Calculated properties

CrPd₂O₆, point defect Vac_O⁰ (next to 1 Cr and 2 Pd) in a sheet, simulation box of 27 atoms / HSEsol (remark: doubtful: the run may have ended in a false, metastable or unconverged electronic or spin state) / calculated widest gap near the Fermi level 1.109 eV / calculated gap between filled and empty levels 1.109 eV
orthorhombic GaAl₅N₆ [Amm2, no. 38], point defect Vac_N⁰ (site 2 of 6), simulation box of 48 atoms / r²SCAN / calculated widest gap near the Fermi level 2.167 eV / calculated gap between filled and empty levels 0.607 eV